Simulation summary

r2SCAN+rVV10//rev-vdW-DF2 gives the reaction CH4* → CH3* + H* on Ni/Si-terminated NiSi(111) precovered with 5.2 CH3 per nm² (1.16 nm² cell) (remark: not checked against measurements) a reaction energy E_rxn, non-interacting separate adsorbates of 0.81 eV.
HSE06 gives Mo on Al's site in wurtzite AlN (P63mc) (charge +2, spin 1/2, about Cs symmetry, nucleus: Al with 4 N at 1.86 to 1.94 Å, 3.21 Å from the atom with the most spin, mean of 2 alike) a ²⁷Al CQ of 6.97 MHz, a η_EFG of 0.47, an atomic spin population (Voronoi partitioning) of 0.008 electrons, a s-orbital spin population in the atom's PAW sphere of 0.002 electrons, a Np↑ − Np↓ in the atom's PAW sphere of 0.004 electrons and a d-projected spin magnetization within the atom's PAW sphere of 0.001 electrons.
r2SCAN with half a core hole gives an O atom (neighbours Ga at 1.80 Å (which has 4 O), Ga at 1.86 Å (5 O), In at 2.33 Å (6 O); 2.6 Å from the defect) at an O vacancy (charge 0; the missing O was bonded to 3 Ga; nearest metals Ga at 1.6 Å, Ga at 2.0 Å, Ga at 2.1 Å, In at 3.3 Å and Ga at 3.4 Å) in amorphous indium gallium oxide with an atomic In:Ga ratio of 1:2 (remark: such values missed their lab check; a learned potential made the glass; includes a lasting rearrangement of the glass) an O K-edge NEXAFS onset shift referenced to the same atom without the defect of -0.57 eV and a change in oxygen K-edge X-ray absorption centroid energy from that of the same atom without the defect of -0.44 eV.
PBEsol on HSE06 geometries predicts that an iron-on-silicon substitution (Fe_Si) in 3C-SiC (F-43m) (3C, q = 0, S = 2, ~C_3v) (remark: may be spin-contaminated) has a spin population summed over all C atoms of 0.65 electrons, a spin population summed over all Fe atoms of 2.98 electrons and a spin population summed over all Si atoms of 0.38 electrons.
r2SCAN + T-matrix and Boltzmann transport gives tungsten in an interstitial position (W_i) in cubic BP (neutral charge state, defect density 1×10²⁰ cm⁻³) (remark: this method missed its lab check; rough, as a distortion around the defect is nearly unstable; its structure depends on the supercell's size) a reduction in lattice thermal conductivity at 300 K of 86 % and an excess thermal resistivity at 300 K of 13 m K/kW.
BEEF-vdW on rev-vdW-DF2 geometries gives an ordered monolayer of the alkene C12H7F17 (Ge-H* + R-CH=CH2 → Ge-CH2CH2R*, R = 1H,1H,2H,2H-perfluorodecyl) on Ge(111), with one H on each top Ge atom (2.89 molecules per nm², 2 per cell) (remark: this kind of calculation missed its lab check; such changes were mostly too negative) a coating-induced work function change Δφ from the vacuum level shift under flat-band conditions of 0.58 eV.
HSE06 predicts that gallium interstitial near the heterointerface of an amorphous Al2O3 film on amorphous InGaZn4O7 (1.0 Å into amorphous InGaZn4O7 from interface 1, bonded to 5 O at charge +3 and to 3 O + 1 Zn at charge +1) (remark: one site in one model; a metastable level; includes a wider rearrangement of the stack; the defect moves or rebonds away from this site; this method missed its lab check) has a Fermi level above the amorphous InGaZn4O7 VBM at which charge states +2 and +1 have equal formation energy of 2.04 eV, a thermodynamic transition level (+2/+1), energy below the conduction band minimum of amorphous InGaZn4O7 of 0.43 eV, a Fermi level above the amorphous Al2O3 VBM at which charge states +2 and +1 have equal formation energy of 1.93 eV and a thermodynamic transition level (+2/+1), energy below the conduction band minimum of amorphous Al2O3 of 3.51 eV.
r2SCAN+rVV10 gives a short-circuited TiN(111)/ZrO2(001)/TiN(111) capacitor with a polar Pca2_1 film and Ti-terminated electrodes (8 cation planes thick, rock-salt TiN strained to fit the film, abrupt single-domain model, polarization counted from cubic fluorite, with 1/2 O added and 1/2 H added for each outermost cation at its top interface, polarized away from the top interface, planes counted from the interface that the polarization points away from) (remark: not checked against measurements) a layer-resolved out-of-plane cation–anion polar shift (cation layer 7) of 0.23 Å.
r²SCAN gives an unsaturated bond on a Si atom bonded to three other Si atoms, close to the interface of HfO2 on Si(001) (0.6 Å into the Si from interface 1, the upper (001) face of Si against HfO2, total charge 0, reaction: Si-H → bare Si + H on a nearby anion) (remark: one path at one site in one model; the end is hardly a minimum; only H's modes are counted; the same calculation in HSE06 missed its lab check) a ZPE correction to Ea,fwd with ordinary hydrogen (protium) of -0.078 eV, a zero-point energy of the transition state minus that of the reactant state, with deuterium of -0.055 eV, a ZPE correction to the reverse activation energy (H) of -0.097 eV, a ZPVE correction to the reverse reaction barrier with D of -0.068 eV, a zero-point vibrational energy (ZPVE) correction to the energy of reaction, with H of 0.019 eV and a ZPE correction to ΔE_rxn with D in place of H of 0.014 eV.
r2SCAN+rVV10 gives the polar Pca2₁ phase of Hf0.5Zr0.5O2 with 3.12 cat.% Mg and 6.25 cat.% Ta (cell and ions relaxed to zero stress, single Zr15Hf14Ta2MgO64 SQS cell, single-domain state, 1 along the long axis, 3 along P measured from the fluorite phase) (remark: not checked against measurements) a piezoelectric tensor element e33 of -1.53 C m⁻², a piezoelectric tensor element e31 of -1.77 C m⁻², a piezoelectric tensor element e32 of -1.67 C m⁻², a piezoelectric tensor element e15 of -0.26 C m⁻² and a piezoelectric tensor element e24 of 0.70 C m⁻².
rev-vdW-DF2 predicts that the reaction Co(EtCp)2(g) + 2 SiH3N(CH3)2(g) → CoSi2(s) + 2 cyclo[C(CCH2)CHCHCHCH](g) + 2 CH3NCH2(g) + 7 H2(g) (remark: this method missed its lab check, putting depositions too far uphill) has a ΔE_rxn (electronic) of 7.00 eV, a ΔG at 200 °C with each gas at 1 bar of 0.79 eV, a ΔG at 300 °C with each gas at 1 bar of -0.25 eV and a ΔG at 400 °C with each gas at 1 bar of -1.30 eV.
HSE06-D3(BJ)//r2SCAN+rVV10 predicts that the etch step (*Si)2(*SiH)Si• + Cl2(g) → (*Si)2(*SiH)SiCl + Cl(g) (the dangling bond taking Cl from Cl2) on Si(100)(2×1) with two H atoms per dimer (one on each Si) (periodic slab with a lateral area of 1.18 nm²) (remark: this method missed its lab check on barriers; other bonds change too; semilocal DFT tends to lower or remove radicals' barriers) has a ΔE_overall (maximum of later-state minus earlier-state energy, incl. desorption) of 1.90 eV.
HSE06 predicts that V_O + F near the interface of amorphous Al2O3 on beta-Ga2O3(-201) (0.7 Å deep in a-Al2O3, measured from interface 2) (remark: one site in one model; not checked against measurements) has a binding energy (positive if bound) relative to interstitial F 4.5 Å into the β-Ga2O3 (Fermi level at the CBM of β-Ga2O3) of 3.21 eV.
r²SCAN predicts that a silicon-on-carbon substitution (Si_C) in NbC (Fm-3m) has a Bader charge on Si of -0.91 e, a local magnetic moment on Si of 0 Bohr magnetons, a relaxation volume of 10.9 Å³ and a minimum Si-Nb distance of 2.42 Å.
LAK on r2SCAN geometries gives an O atom (bonded to 1 In, 1 Ga and 2 Zn; 2.56 Å from the defect) at two interstitial H from a split H2 (charge 0; as one H on metal and a hydroxyl; the metals nearest to either H are In at 1.9 Å, Zn at 2.4 Å, Zn at 2.4 Å, Zn at 2.5 Å and Zn at 2.5 Å) in amorphous In-Ga-Zn-O (In:Ga:Zn = 2:1:2) (remark: such values missed their lab check; a learned potential made the glass) a ¹⁷O quadrupolar coupling constant C_Q of 3.29 MHz.
DD-PBE0 predicts that diffusion of the O vacancy along the (101) twin boundary in monoclinic HfO2 (with charge 0) (remark: the same calculation in r2SCAN missed its lab check; not relaxed in its magnetic state) has a segregation energy relative to the same defect in bulk HfO2 (negative = favourable) of -0.82 eV.
DD-RSH-CAM gives a selenium-on-nitrogen substitution (Se_N) in InN a r_min(Se–In), charge state q = +1 of 2.55 Å and a distance of the Se atom from the lattice site, charge +1 of 0.09 Å.
r2SCAN + transition-state theory predicts that H_i in a-In-Ga-O (In:Ga = 1:1) (model 2 (180 atoms/cell)) (remark: a learned potential made the glass; not checked against measurements) has a hydrogen/deuterium diffusion coefficient ratio, DH/DD, at 100 °C of 1.4.
RPBE//r2SCAN+rVV10 predicts that the etch step (*N)SiF3 + HF(g) + MeOH(g) → *NH + CH3OH(g) + SiF4(g) (HF breaking the last Si-N back bond, with MeOH as the proton's relay; once the site has reacted with 2 HF; the site also has a dative bond) on β-Si3N4(0001) with 6.0 NH2 and 6.0 NH per nm² (1.50 nm² cell) (remark: not checked against measurements; the reference surface relaxed to a lower form) has an energy of co-adsorption of both molecules prior to reaction (exothermic negative) of -0.38 eV and a reaction energy ΔEr (free reactants → free products) of -1.06 eV.
GGA-PBEsol gives structurally amorphous Ru48Ta12N40 (from a melt-quench simulation) (remark: some light atoms bonded to each other; a learned potential made the glass) a typical Ta–Ta nearest-neighbor distance of 3.37 Å, a typical interatomic distance from tantalum to the closest nitrogen of 2.00 Å, a typical interatomic distance from tantalum to the closest ruthenium of 2.73 Å, a typical N–N nearest-neighbor distance of 2.68 Å, a typical interatomic distance from nitrogen to the closest ruthenium of 1.97 Å and a typical Ru–Ru nearest-neighbor distance of 2.57 Å.
HSE06 ΔSCF on r2SCAN+rVV10 geometries gives an O atom (bonded to C and Si; one of 3 alike) of intact adsorbed (3-aminopropyl)triethoxysilane on a-SiO2 (4.1 F/nm²) (adsorbed at an areal density of 0.69/nm²) (remark: not checked against measurements; one small patch, and a learned potential made the glass; the surface is metastable, as it has a lower form) a core-level O 1s binding-energy shift (relative to O bonded to C and Si in gaseous APTES) of 0.70 eV.
PBEsol + Landauer transport gives Sc at the grain boundary of a Σ7 (321)[-111] symmetric tilt bicrystal of bcc Mo (occupying Mo lattice sites, 1.08 solutes per nm²) (remark: the same calculation in r2SCAN missed its lab check on pure metals' clean boundaries; may not be converged) an excess specific resistance relative to the clean boundary of 0.084 fΩ m², a resistance–area product (RA) of 0.822 fΩ m², an average reflection probability R of 50.3 % and an areal Landauer conductance of 0.6123 ×10¹⁵ S/m².
HISS + one-dimensional multiphonon theory with HSE06 coupling gives a titanium-on-hafnium substitution (Ti_Hf) in ordered Hf0.5Zr0.5O2 (Pc) (total magnetic moment 2 μB for q = +2 and 1 μB for q = +1) (remark: the same atoms are lower as another defect; the host also self-traps holes; such values missed their lab check badly, and real capture can be far faster) a hole-capture cross section of the +1 charge state at 300 K, direct multiphonon process of 9.4e-17 cm².
RPBE on rescaled r2SCAN geometries predicts that the Co-H pair (Co on Cu's site and interstitial H) in Cu (Fm-3m) (108-site supercell) (remark: not checked against measurements) has an Eb of the most stable configuration found (Eb > 0 for attraction) of 0.179 eV.
r²SCAN gives Si on Ga's site next to Si on Ga's site in zinc-blende GaP (F-43m) (charge 0, Cs symmetry) (remark: the structure may be metastable in r2SCAN) a mean distance from Si to 3 P neighbours for the defect's Si with the shorter distance to its nearest P, 64-site cell, one k-point of 2.260 Å, a mean Si–P distance (3 P neighbours) at the defect Si with the longer distance to its nearest P, 64-site cell, 1 k-point of 2.276 Å and a total spin magnetic moment of 0 Bohr magnetons.
RPBE//rev-vdW-DF2 predicts that Al(C2H5)3 on NiAl(110) (Al/Ni termination) precovered by 1,4-diisopropyl-1,4-diazabutadiene at 1.2 per nm² (1.64 nm² cell, iPr-dad: 1,4-diisopropyl-1,4-diazabutadiene) (remark: the same calculation in rev-vdW-DF2 missed its lab check on clean surfaces; the clean surface's cell may differ in width) has an E_ads − E_ads(clean surface), positive if weaker of 0.98 eV.
r2SCAN on HSE06 geometries gives Al on Si's site next to F on O's site in ZrSiO4 (I41/amd) (charge -1, spin 1/2, about Cs symmetry, nucleus: O with 1 Si at 1.62 Å and 2 Zr at 2.14 to 2.27 Å, 2.27 Å from the atom with the most spin) (remark: in a test radical the isotropic part was over 25% off the all-electron value) an isotropic hyperfine interaction with the oxygen-17 nucleus of 0.83 MHz and a ¹⁷O anisotropic hfi parameter (A∥ − a)/2 of -0.36 MHz.
rev-vdW-DF2 predicts that an adlayer of vtms on Al/Cu-terminated θ-CuAl2(101) (1.88 nm² cell, vtms: vinyltrimethylsilane, SiC5H12) (remark: the surface itself rearranges; a forced packing, past saturation) has a φ (coverage 3.7 nm⁻²) of 4.00 eV, a Δq_Bader per adsorbate (mean, negative for electron gain) at 3.7 nm⁻² of -1.07 e, a φ (coverage 4.3 nm⁻²) of 4.03 eV and a Δq_Bader per adsorbate (mean, negative for electron gain) at 4.3 nm⁻² of -1.03 e.
HISS predicts that H interstitial in amorphous In-Si-Zn-O (In:Si:Zn = 3:1:2) (145-atom supercell, sample 2, EF at the CBM, referenced to ½H2) (remark: a learned potential made the glass; not checked against measurements; includes a lasting rearrangement of the glass) has a formation energy of a hydroxyl with two nearby trapped electrons at the most stable site in charge state -1 of -0.34 eV.
r²SCAN gives an α-In2Se3-type monolayer of AlGaSe3 (Se-Al-Se-Ga-Se from the bottom) (the polar form is the one with its fourfold metal below, in the reversed form with its fourfold metal above, on the polar form's lattice) (remark: not checked against measurements) an energy measured from that of the polar configuration of -332.70 meV per 5-atom cell and an electrostatic potential difference (top vacuum minus bottom vacuum) of 1.735 V.
r2SCAN+rVV10 predicts that CF2/α-Al2O3(0001), hydroxylated (terminal OH: 5.1 nm⁻², bridging OH: 5.1 nm⁻²) (molecular adsorption, coverage 0.73 nm⁻²) (remark: at best metastable, as a reacted form is lower in r2SCAN+rVV10; a bond of the surface opens) has a shortest C_ads–Al_surf bond distance of 2.01 Å, a shortest C_ads–O_surf bond distance of 1.38 Å, a closest H···F hydrogen-bonding contact, surface O-H as donor of 1.53 Å and a largest C-F bond length change, adsorbed minus free molecule of 0.150 Å.
PBEsol on rescaled r2SCAN geometries gives cleavage on the (100) plane of Mo2C (Pbcn) (ζ-Fe2N-type structure, axes a < c < b, a cut that shares one atomic plane's atoms between the two sides, with C outermost on both sides) (remark: not checked against measurements) a relaxed work of separation W_sep in the 1×1 surface cell (both surfaces combined) of 6.76 J/m^2.